DFT results

## orthorhombic SbTeTi in Immm
GGA-PBEsol results
bulk modulus B0: 85 GPa

## tetragonal O2Sb3Sr6 in I4/mmm
GGA-PBEsol results
bulk modulus B0: 43 GPa

## monoclinic AsIn3NSb in Cm
GGA-PBEsol results
bulk modulus B0: 64 GPa

## Ga2Al3PAs4 in Imm2
PET-MAD-S 1.6 (machine-learned potential) results
bulk modulus B0: 69 GPa

## monoclinic Br4Cs2F2Ta in C2/m
GGA-PBEsol results
bulk modulus B0: 9 GPa

## RbCaH3 in Pm-3m
PET-OMat-S+D3(BJ) (machine-learned potential) results
bulk modulus B0: 26 GPa

## rhombohedral CoCuO3 in R-3
r2SCAN meta-GGA results
bulk modulus B0: 229 GPa

## trigonal AlO3Si in P-31m
GGA-PBEsol results
bulk modulus B0: 158 GPa

## tetragonal magnesium germanium nitride in I-42d
GGA-PBEsol results
bulk modulus B0: 155 GPa

## monoclinic F8SiSr2 in C2/m
PET-MAD-S 1.6 (machine-learned potential) results
bulk modulus B0: 66 GPa

## rhombohedral Br2CsF12Rb in R-3m
PET-MAD-S 1.6 (machine-learned potential) results
bulk modulus B0: 17 GPa

## triclinic ordered InAs0.375Sb0.625 in P-1
r2SCAN meta-GGA results
bulk modulus B0: 57 GPa

## tetragonal AuIrTi4 in P4/mmm
GGA-PBEsol results
bulk modulus B0: 168 GPa

## tetragonal CaO8V2Zr in I-4m2
SevenNet-l3i5 (machine-learned potential) results
bulk modulus B0: 130 GPa

## LiZn2GaSe4 in I-42m
r2SCAN meta-GGA results
bulk modulus B0: 53 GPa

## cubic Gd4InRh in F-43m
r2SCAN meta-GGA results
bulk modulus B0: 60 GPa

## orthorhombic CrOs3Ru2V6 in Immm
PET-OMat-S (machine-learned potential) results
bulk modulus B0: 255 GPa

## orthorhombic BiCu2K4Sb in Amm2
r2SCAN meta-GGA results
bulk modulus B0: 19 GPa

## monoclinic Co3TaW in Cc
PET-OMat-S (machine-learned potential) results
bulk modulus B0: 241 GPa

## orthorhombic FeScZr2 in Pnma
SevenNet-l3i5 (machine-learned potential) results
bulk modulus B0: 90 GPa

## orthorhombic Ag3CoTi4 in C222
EAM (force field) results
bulk modulus B0: 120 GPa

## cubic copper(II) oxide in Fm-3m
vdW-DF3-opt2 results
bulk modulus B0: 198 GPa

## tetragonal Al5Co4Ni in P4/mmm
MACE-MPA-0 (machine-learned potential) results
bulk modulus B0: 185 GPa

## orthorhombic Bi2HfV3 in Cmcm
PET-OMat-S (machine-learned potential) results
bulk modulus B0: 75 GPa